Computed values

an optimally tuned hybrid (PBE-based, with a spin-orbit correction) gives Na2CsPS4 (#121) a computed E_g,dir − E_g,fund (OT hybrid functional) of 0.00 eV.
an optimally tuned hybrid (PBE-based, with a spin-orbit correction) predicts that Sr3B2O6 (#167) has a computed E_g,dir − E_g,fund (OT hybrid functional) of 0.03 eV.